DFT results

optB88-vdW//rev-vdW-DF2 predicts that the reaction MoO2F* → MoO2* + F* on Mo(110) precovered with 10.7 O per nm² (1.12 nm² cell) (remark: the same calculation in rev-vdW-DF2 missed its lab check on clean surfaces' barriers; the layer has a lower arrangement that the search missed; the barrier may be too high, as the path starts above the reactants' lowest state; the surface itself rearranges; the layer rearranges into a higher form than its reference, and a lower one may exist) has a ΔE_TS relative to the clean surface (gas-phase reference for both) of 2.84 eV.

RPBE//rev-vdW-DF2 predicts that the reaction CH3CH2OH* → CH3CH2O* + H* on Ru(0001) precovered with 1.3 PhEt per nm² (1.59 nm² cell, PhEt: ethylbenzene) (remark: the clean surface's cell may differ in width) has a ΔE_TS relative to the clean surface (gas-phase reference for both) of 0.22 eV.